- monoclinic HgTe₃ (C2): DFT (r2SCAN) net moment 0.00 μB per atom
- tetragonal ZnCoS₂ (P4̄m2): Boltzmann equation in r2SCAN share of the lattice thermal conductivity that is tunnelling between modes at 300 K by the Boltzmann equation in r2SCAN 0.68 %, mean width of the phonons, as a share of their frequency, at 300 K by the Boltzmann equation in r2SCAN 1.28 %
- orthorhombic Zn₂AuInTe₄ (Pmn2₁): phonons at Γ and the response to a field (r2SCAN) static permittivity, as AMSET was given it 12.7, polar phonon's effective energy 19 meV
- chalcopyrite InGaP2 (I-42d), temperature: 300: Boltzmann equation in r2SCAN+rVV10 mean lattice thermal conductivity in r2SCAN with dispersion forces at 300 K 40.9 W/(m K), lattice thermal conductivity in its worst direction at 300 K by the Boltzmann equation in r2SCAN 37.66 W/(m K), ratio of the best direction's lattice thermal conductivity to the worst's at 300 K by the Boltzmann equation in r2SCAN 1.13, mean width of the phonons, as a share of their frequency, at 300 K by the Boltzmann equation in r2SCAN 0.27 %, share of the lattice thermal conductivity that is tunnelling between modes at 300 K by the Boltzmann equation in r2SCAN 0.38 %
- cubic NaCd₁₂In (Fm3̄c): DFT (PBEsol) lowest optical vibration at Γ 27 cm⁻¹, highest vibration at Γ, without the longitudinal shift 156 cm⁻¹, frequency of Na in step with its own copies 38 cm⁻¹
- monoclinic ZrSnO₄ (P2/c): hybrid DFT (HSE06) calculated band gap 4.12 eV
- KMg3GeAs (P4/nmm): DFT (r2SCAN) energy of formation -0.61 eV per atom
- Ba2Mg3CdAs4 (C222): HSE06+D3 net moment 0.00 μB per atom
- cubic Na₃In₅F₁₂ (Im3̄): r2SCAN+rVV10 net moment 0.00 μB per atom
- marcasite LiO2 (Pnnm): hybrid DFT (HSE06) (remark: with a line 68% as strong at 353 cm⁻¹) frequency of the strongest Raman line in HSE06 1315 cm⁻¹
- tetragonal W₂CuGaAl₄ (P4₂/mcm): DFT (r2SCAN) bulk modulus 170 GPa
- monoclinic CuTi₂O₅ (C2/c): r2SCAN+U, quasi-harmonic to first order mean linear thermal expansion at 300 K by r2SCAN+U 6.9 10⁻⁶/K, mean linear thermal expansion from 300 to 1000 K by r2SCAN+U 8.3 10⁻⁶/K, mean Grüneisen parameter at 300 K by r2SCAN+U 1.19, thermal pressure coefficient at 300 K by r2SCAN+U 3.48 MPa/K
- tetragonal MoTc₄Si₃ (I4/mcm), (321) face: DFT (r2SCAN) work function 4.50 eV
- rhombohedral ErCuO₂ (R3̄m): r2SCAN+U bulk modulus 134 GPa
- triclinic Pd₂Pt₈As₃Se₅ (P1), (001) face: DFT (r2SCAN) surface energy 0.82 J/m²
- tetragonal BiMgAlS₄ (P4/nnc): DFT (r2SCAN) electronic permittivity 7.00, lowest optical vibration at Γ 25 cm⁻¹, highest vibration at Γ, with the longitudinal shift 475 cm⁻¹, lowest polar vibration 32 cm⁻¹, static birefringence 2.84
- HfO2 (P42/mnm), temperature: 300: Boltzmann equation in PET-OMat, on a structure that the potential relaxed and DFT didn't mean lattice thermal conductivity at 300 K by the Boltzmann equation in a learned potential 21.24 W/(m K), lattice thermal conductivity in its best direction at 300 K by the Boltzmann equation in a learned potential 26.92 W/(m K), lattice thermal conductivity in its worst direction at 300 K by the Boltzmann equation in a learned potential 18.40 W/(m K), ratio of the best direction's lattice thermal conductivity to the worst's at 300 K by the Boltzmann equation in a learned potential 1.46, mean lattice thermal conductivity with one isotope of each element at 300 K by the Boltzmann equation in a learned potential 21.35 W/(m K), mean width of the phonons, as a share of their frequency, at 300 K by the Boltzmann equation in a learned potential 1.61 % [observed: HfO2 (monoclinic, P21/c): thermal conductivity = 1.14 W/(m K)]
- Sn3SbAs2 (I4/mmm): r2SCAN+rVV10 volume 25.2 Å³ per atom
- cubic NbRhGe (F4̄3m): r2SCAN+rVV10 calculated band gap 0.89 eV
- tetragonal Be₂TeS (I4̄2d), temperature: 300: Boltzmann equation in PET-MAD, on a structure that the potential relaxed and DFT didn't share of the lattice thermal conductivity that is tunnelling between modes at 300 K by the Boltzmann equation in a learned potential 0.00 %, share of the heat-carrying phonons' scattering that is by four-phonon collisions at 300 K by the Boltzmann equation in a learned potential 4.0 %, free path beyond which half of the heat is carried at 300 K by the Boltzmann equation in a learned potential 312.9 nm, lattice thermal conductivity along a at 300 K by the Boltzmann equation in a learned potential 31.40 W/(m K), lattice thermal conductivity along b at 300 K by the Boltzmann equation in a learned potential 31.40 W/(m K), lattice thermal conductivity along c at 300 K by the Boltzmann equation in a learned potential 30.22 W/(m K)
- rhombohedral Si₃O₆I (R3̄m): r2SCAN+rVV10 volume 17.0 Å³ per atom
- SnGeTe2 (Pm): r2SCAN+rVV10 net moment 0.00 μB per atom
- rhombohedral HgCd(CO₃)₂ (R3̄): DFT (r2SCAN) electronic permittivity by r2SCAN 3.50
- rhombohedral Bi₂Po₅ (R3̄m), (0001) face: r2SCAN+D4 surface energy 0.24 J/m²